First-principles data

## amorphous In-Ga mixed oxide with a molar In-to-Ga ratio of 1:5, Ga atom (neighbours O at 1.89, 1.91, 1.93, 1.99 and 2.09 Å; nearest metal Ga at 2.94 Å; 4.52 Å from the defect) at an O vacancy holding one H (charge 0; as H on metal; the missing O was bonded to 3 Ga; nearest metals Ga at 1.8 Å, Ga at 2.1 Å, Ga at 2.1 Å, In at 3.2 Å and Ga at 3.4 Å)
r²SCAN results
remark: not checked against measurements; a learned potential made the glass; it may ionize in a larger cell; this method's Ga and In couplings were 30 to 70% too small in two measured radicals; the isotropic part lacks core polarization; this form is never the stable one in HSE06
⁶⁹Ga isotropic HFC constant: 143 MHz
⁶⁹Ga hyperfine tensor eigenvalue closest to zero: 140 MHz
principal ⁶⁹Ga HFCC (middle in magnitude): 140 MHz
gallium-69 principal hyperfine parameter A of largest magnitude: 150 MHz

## amorphous In-Ga-Zn oxide (In:Ga:Zn = 1:3:6), Ga atom (neighbours O at 1.81, 1.84, 1.87 and 1.87 Å; nearest metal Zn at 2.84 Å; 4.39 Å from the defect) at an O vacancy holding one H (charge 0; as H on metal; the missing O was bonded to 1 In, 1 Ga and 1 Zn; nearest metals Ga at 2.1 Å, Zn at 2.2 Å, In at 2.2 Å, Zn at 3.3 Å and Zn at 3.5 Å)
r²SCAN results
remark: not checked against measurements; a learned potential made the glass; it may ionize in a larger cell; this method's Ga and In couplings were 30 to 70% too small in two measured radicals; the isotropic part lacks core polarization; this form is never the stable one in HSE06
⁶⁹Ga isotropic HFC constant: 82.5 MHz
⁶⁹Ga hyperfine tensor eigenvalue closest to zero: 79.9 MHz
principal ⁶⁹Ga HFCC (middle in magnitude): 80.2 MHz
gallium-69 principal hyperfine parameter A of largest magnitude: 87.4 MHz

## amorphous Ga-Zn mixed oxide with a molar Ga-to-Zn ratio of 1:5, Ga atom (neighbours O at 1.82, 1.84, 1.87 and 1.90 Å; nearest metal Zn at 2.77 Å; 4.67 Å from the defect) at an O vacancy holding one H (charge 0; as H on metal; the missing O was bonded to 1 Ga and 2 Zn; nearest metals Zn at 1.6 Å, Ga at 1.9 Å, Zn at 1.9 Å, Zn at 3.1 Å and Zn at 3.5 Å)
r²SCAN results
remark: not checked against measurements; a learned potential made the glass; it may ionize in a larger cell; this method's Ga and In couplings were 30 to 70% too small in two measured radicals; the isotropic part lacks core polarization; this form is never the stable one in HSE06
⁶⁹Ga isotropic HFC constant: 83.8 MHz
⁶⁹Ga hyperfine tensor eigenvalue closest to zero: 81.1 MHz
principal ⁶⁹Ga HFCC (middle in magnitude): 81.2 MHz
gallium-69 principal hyperfine parameter A of largest magnitude: 89.2 MHz

## amorphous Ga-Zn mixed oxide with a molar Ga-to-Zn ratio of 5:1, Ga atom (neighbours O at 1.87, 1.88, 1.90, 1.95 and 2.18 Å; nearest metal Ga at 2.91 Å; 6.79 Å from the defect) at an O vacancy (charge +1; the missing O was bonded to 4 Ga; nearest metals Ga at 1.8 Å, Ga at 2.0 Å, Ga at 2.2 Å, Ga at 2.4 Å and Ga at 3.0 Å)
LAK on r2SCAN geometries results
remark: not checked against measurements; a learned potential made the glass; the isotropic part lacks core polarization; this form is never the stable one in HSE06
⁶⁹Ga isotropic HFC constant: 102 MHz
⁶⁹Ga hyperfine tensor eigenvalue closest to zero: 99.0 MHz
principal ⁶⁹Ga HFCC (middle in magnitude): 99.0 MHz
gallium-69 principal hyperfine parameter A of largest magnitude: 108 MHz

## amorphous Ga-Zn mixed oxide with a molar Ga-to-Zn ratio of 2:1, Ga atom (neighbours O at 1.84, 1.91, 1.91, 1.96 and 2.06 Å; nearest metal Zn at 2.82 Å; 4.31 Å from the defect) at an O vacancy holding one H (charge 0; as H on metal; the missing O was bonded to 2 Ga and 1 Zn; nearest metals Ga at 1.7 Å, Ga at 1.9 Å, Zn at 2.0 Å, Zn at 3.1 Å and Ga at 3.3 Å)
LAK on r2SCAN geometries results
remark: not checked against measurements; a learned potential made the glass; it may ionize in a larger cell; the isotropic part lacks core polarization; this form is never the stable one in HSE06
⁶⁹Ga isotropic HFC constant: 94.0 MHz
⁶⁹Ga hyperfine tensor eigenvalue closest to zero: 92.0 MHz
principal ⁶⁹Ga HFCC (middle in magnitude): 92.0 MHz
gallium-69 principal hyperfine parameter A of largest magnitude: 100 MHz

## low-density amorphous InGaZnO4 (4.75 g/cm³), Ga atom (neighbours O at 1.79, 1.83, 1.89 and 1.94 Å; nearest metal Zn at 2.89 Å; 6.19 Å from the defect) at an O vacancy holding one H (charge 0; as H on metal; the missing O was bonded to 1 Ga and 2 Zn; nearest metals Ga at 1.7 Å, Zn at 2.8 Å, Zn at 2.8 Å, In at 3.0 Å and In at 3.6 Å)
r²SCAN results
remark: not checked against measurements; a learned potential made the glass; this method's Ga and In couplings were 30 to 70% too small in two measured radicals; the isotropic part lacks core polarization; this form is never the stable one in HSE06
⁶⁹Ga isotropic HFC constant: 92.8 MHz
⁶⁹Ga hyperfine tensor eigenvalue closest to zero: 89.6 MHz
principal ⁶⁹Ga HFCC (middle in magnitude): 90.4 MHz
gallium-69 principal hyperfine parameter A of largest magnitude: 98.5 MHz

## amorphous InGaZnO_x (In/Ga/Zn molar ratio 4/1/1), Ga atom (neighbours O at 1.89, 1.91, 1.93 and 2.05 Å; nearest metal Ga at 2.86 Å; 1.9 Å from the defect) with the most spin in its sphere at an O vacancy with one H 2.0 Å away (charge 0; as H on metal; the missing O was bonded to 3 In and 1 Zn; the metals nearest to the vacant site are In at 1.9 Å, Ga at 1.9 Å, In at 2.5 Å, In at 3.0 Å and Zn at 3.0 Å)
LAK on r2SCAN geometries results
remark: not checked against measurements; a learned potential made the glass; the structure isn't a minimum in HSE06; it may ionize in a larger cell; the isotropic part lacks core polarization; this form is never the stable one in HSE06
⁶⁹Ga isotropic HFC constant: 1178 MHz
⁶⁹Ga hyperfine tensor eigenvalue closest to zero: 1120 MHz
principal ⁶⁹Ga HFCC (middle in magnitude): 1120 MHz
gallium-69 principal hyperfine parameter A of largest magnitude: 1292 MHz

## amorphous InGaZnO_x (In/Ga/Zn molar ratio 5/1/6), Ga atom (neighbours O at 1.79, 1.84 and 1.89 Å; nearest metal Zn at 2.78 Å; 1.64 Å from the defect) with the most spin in its sphere at an O vacancy holding one H (charge 0; as H on metal; the missing O was bonded to 1 In, 1 Ga and 2 Zn; nearest metals Ga at 1.6 Å, In at 2.0 Å, Zn at 2.6 Å, Zn at 2.7 Å and Zn at 2.7 Å)
r²SCAN results
remark: not checked against measurements; a learned potential made the glass; it may ionize in a larger cell; this method's Ga and In couplings were 30 to 70% too small in two measured radicals; the isotropic part lacks core polarization; this form is never the stable one in HSE06
⁶⁹Ga isotropic HFC constant: 1131 MHz
⁶⁹Ga hyperfine tensor eigenvalue closest to zero: 1078 MHz
principal ⁶⁹Ga HFCC (middle in magnitude): 1080 MHz
gallium-69 principal hyperfine parameter A of largest magnitude: 1236 MHz

## Ga2O3 with an amorphous structure, Ga atom (neighbours O at 1.82, 1.86, 1.86 and 1.87 Å; nearest metal Ga at 3.11 Å; 4.95 Å from the defect) at an O vacancy with one H 2.1 Å away (charge 0; as H on metal; the missing O was bonded to 3 Ga; the metals nearest to the vacant site are Ga at 1.1 Å, Ga at 1.8 Å, Ga at 3.0 Å, Ga at 3.5 Å and Ga at 3.7 Å)
LAK on r2SCAN geometries results
remark: not checked against measurements; a learned potential made the glass; the isotropic part lacks core polarization; this form is never the stable one in HSE06
⁶⁹Ga isotropic HFC constant: 11.6 MHz
⁶⁹Ga hyperfine tensor eigenvalue closest to zero: 10.9 MHz
principal ⁶⁹Ga HFCC (middle in magnitude): 11.1 MHz
gallium-69 principal hyperfine parameter A of largest magnitude: 12.7 MHz

## amorphous In-Ga oxide (In:Ga = 1:2), Ga atom (neighbours O at 1.80, 1.93 and 1.97 Å; nearest metal Ga at 2.90 Å; 1.71 Å from the defect) with the most spin in its sphere at an O vacancy with one H 2.4 Å away (charge 0; as H on metal; the missing O was bonded to 2 In and 1 Ga; the metals nearest to the vacant site are Ga at 1.7 Å, In at 2.0 Å, In at 2.6 Å, In at 3.1 Å and Ga at 3.5 Å)
r²SCAN results
remark: not checked against measurements; a learned potential made the glass; this method's Ga and In couplings were 30 to 70% too small in two measured radicals; the isotropic part lacks core polarization; this form is never the stable one in HSE06
⁶⁹Ga isotropic HFC constant: 3290 MHz
⁶⁹Ga hyperfine tensor eigenvalue closest to zero: 3214 MHz
principal ⁶⁹Ga HFCC (middle in magnitude): 3216 MHz
gallium-69 principal hyperfine parameter A of largest magnitude: 3442 MHz

## amorphous InGaZnO_x (In/Ga/Zn molar ratio 1/4/1), Ga atom (neighbours O at 1.82, 1.84, 1.84 and 1.84 Å; nearest metal In at 2.97 Å; 4.52 Å from the defect) at an O vacancy (charge +1; the missing O was bonded to 2 Ga and 1 Zn; nearest metals Ga at 1.7 Å, Zn at 1.7 Å, Ga at 2.9 Å, Ga at 3.1 Å and Ga at 3.3 Å)
r²SCAN results
remark: not checked against measurements; a learned potential made the glass; this method's Ga and In couplings were 30 to 70% too small in two measured radicals; the isotropic part lacks core polarization; this form is never the stable one in HSE06
⁶⁹Ga isotropic HFC constant: 68.0 MHz
⁶⁹Ga hyperfine tensor eigenvalue closest to zero: 65.6 MHz
principal ⁶⁹Ga HFCC (middle in magnitude): 66.0 MHz
gallium-69 principal hyperfine parameter A of largest magnitude: 72.4 MHz

## amorphous In-Ga-Zn oxide (In:Ga:Zn = 1:1:4), Ga atom (neighbours O at 1.85, 1.87 and 1.89 Å; nearest metal Zn at 2.87 Å; 1.76 Å from the defect) with the most spin in its sphere at an O vacancy with one H 2.5 Å away (charge 0; as H on metal; the missing O was bonded to 1 In, 1 Ga and 2 Zn; the metals nearest to the vacant site are Ga at 1.8 Å, Zn at 2.1 Å, In at 2.4 Å, Zn at 2.5 Å and Ga at 3.3 Å)
r²SCAN results
remark: not checked against measurements; a learned potential made the glass; this method's Ga and In couplings were 30 to 70% too small in two measured radicals; the isotropic part lacks core polarization; this form is never the stable one in HSE06
⁶⁹Ga isotropic HFC constant: 1721 MHz
⁶⁹Ga hyperfine tensor eigenvalue closest to zero: 1651 MHz
principal ⁶⁹Ga HFCC (middle in magnitude): 1653 MHz
gallium-69 principal hyperfine parameter A of largest magnitude: 1859 MHz